Calculated properties

[DFT (LDA)] HfFeBC (P4/nmm, tetragonal), (001)-plane biaxial strain: +3% (remark: not the ground state): density of states within about 0.2 eV of the Fermi energy = 0.434 states/eV per atom, spin polarization near EF = -54.38 %, maximum atom-resolved spin moment = 1.238 μB
[SevenNet-l3i5 (machine-learned potential)] Sc2Mn3Fe (P63/mmc) (remark: without LO-TO splitting): top zone-centre optical mode = 304 cm⁻¹
[DFT-HSE06] Ga₃B₃As₄P₂ (P3m1, trigonal) (remark: doubtful): effective mass of electrons = 0.36 m₀
[DFT-PBEsol] SrSnNb₂O₆ (R3m, rhombohedral), 4 GPa: density of states within about 0.2 eV of the Fermi energy = 0.190 states/eV per atom
[DFT-r2SCAN] TiNi₆Ga (P4/mmm, tetragonal), constrained to the CoNi₆Ga lattice: density of states within about 0.2 eV of the Fermi energy = 0.739 states/eV per atom
[MACE-MPA-0 (machine-learned potential)] FeCoAl₂ (P4/mmm, tetragonal), P4/mmm atomic arrangement with 67% mixed pairs: volume = 11.6 Å³/atom
[DFT-PBEsol] CaCrCoC₂ (I-4m2, tetragonal): elastic stiffness c13 = 45.99 GPa, elastic stiffness c33 = 169.6 GPa, elastic stiffness c44 = 28.29 GPa, maximum atom-resolved spin moment = 0.413 μB, νH = 0.267, longitudinal acoustic velocity (polycrystalline average) = 6.435 km s⁻¹
[DFT-PBEsol] W₅Rh (P4/mmm, tetragonal), constrained to the Cr₅Rh lattice: elastic stiffness c33 = 936.6 GPa, elastic stiffness c44 = 336.2 GPa, νH = 0.383, longitudinal acoustic velocity (polycrystalline average) = 6.896 km s⁻¹, transverse acoustic velocity vT in polycrystalline form = 2.998 km s⁻¹, θD from elastic constants = 443.8 K
[PET-OMat-S (machine-learned potential)] Co9ZnGa2 (P4/mmm): volume = 11.6 Å³/atom
[CAM-B3LYP] Al₃BAs₄ (R3m, rhombohedral): theoretical energy band gap = 4.19 eV
[DFT-r2SCAN] lead(II) oxide (Fm-3m, cubic): Voigt–Reuss–Hill shear modulus = 40.60 GPa, isotropic Young's modulus in the Voigt–Reuss–Hill (VRH) scheme = 107.2 GPa, elastic stiffness c11 = 176.8 GPa, elastic stiffness c12 = 60.95 GPa, elastic stiffness c44 = 31.89 GPa, νH = 0.321
[r2SCAN+D3(BJ)] SbCl5 (P21/c), at 4 GPa: theoretical energy band gap = 2.02 eV
[mBEEF] SrCaMgPAs (Cmc2₁, orthorhombic), (100)-plane biaxial strain: +3.6%: effective mass of electrons = 0.44 m₀
[SevenNet-l3i5 (machine-learned potential)] Fe2Zn3Ge (P63/mmc) (remark: without LO-TO splitting): top zone-centre optical mode = 356 cm⁻¹
[DFT-HSE06] MoN (Pm-3m) (remark: doubtful: it includes the strain energy of another functional's geometry): energy per atom referenced to the P63/mmc structure = 67.02 meV/atom
[DFT-PBEsol] PbPd₆Bi (Amm2, orthorhombic): formation energy = -0.28 eV atom⁻¹
[rMS-RPBEl] Ba₂BiPO₆ (Fm-3m, cubic) (remark: doubtful): reciprocal of the direction-averaged inverse hole effective mass = 1.098 m₀
[PET-OMat-S (machine-learned potential)] LiTiPt6 (P4/mmm) (remark: without LO-TO splitting): top zone-centre optical mode = 366 cm⁻¹
[SCAN+rVV10] Mg₂SiS₄ (P-3m1, trigonal), uniaxial strain ∥ [11-20]: +2%, transverse dimensions constant: effective mass of electrons = 0.33 m₀
[TPSS] BaAgAlF₆ (P312, trigonal) (remark: doubtful: it includes the strain energy of another functional's geometry): formation energy = -3.10 eV atom⁻¹
[r2SCAN+D3(BJ)] La₂SnBr₂ (R-3m, rhombohedral): volume = 35.9 Å³/atom
[MACE-MPA-0 (machine-learned potential)] BaIr (Pnma, orthorhombic): formation energy = -0.18 eV atom⁻¹
[PET-OMAD-S (machine-learned potential)] Hg₃Be₂Te₅ (R-3m, rhombohedral): lowest zone-center optical phonon frequency (negative if imaginary) = -41.13 cm⁻¹
[PBEsol+U] EuCu₂Al₃ (P6/mmm, hexagonal) (remark: doubtful): density of states within about 0.2 eV of the Fermi energy = 0.295 states/eV per atom
[DFT-r2SCAN] Cu₃AgO₄ (Pmmm, orthorhombic) (remark: doubtful): energy relative to the ordered Fmmm structure = 31.50 meV/atom
[rev-vdW-DF2] NaCl-type tin monoselenide: ρ = 6.000 g/cc, average nearest-neighbor distance ⟨dNN⟩ = 3.013 Å, a-axis lattice constant = 6.026 Å, minimum nearest-neighbour distance for Sn = 3.013 Å; vs lab value: a = 6.02 Å (halite, 298 K); SnSe (Pnma): density = 6.18 g/cm³ (theoretical (fully dense) density)
[rev-vdW-DF2] HfSn₂PtSe₈ (P3m1, trigonal): volume = 24.7 Å³/atom
[DFT (LDA)] Mg₂Zn₃S₂O₃ (P1, triclinic): theoretical direct band gap = 1.523 eV
[GW (G0W0@r2SCAN)] Li9BiSb2 (Immm), -1.5% biaxial strain in the (001) plane (remark: doubtful: the k-mesh, or the interpolation on it, may be too coarse): theoretical energy band gap = 1.14 eV
[DFT-PBEsol] MgZn₅S₃Te₃ (P3m1, trigonal), uniaxial strain ∥ [11-20]: -0.75%: a-axis lattice constant = 4.088 Å, c lattice constant = 19.97 Å, ρ = 4.795 g/cc, average nearest-neighbor distance ⟨dNN⟩ = 2.451 Å, minimum distance from Zn to its nearest neighbors = 2.310 Å, maximum first-shell Zn–neighbour separation r_max = 2.635 Å
[LDA (VWN)] V₃Pd₇ (C2/m, monoclinic), spin-unpolarized: theoretical energy band gap = 0.00 eV
[DFT-PBEsol] Rh₇Ni₂ (P-31m, trigonal): bulk elastic modulus = 277 GPa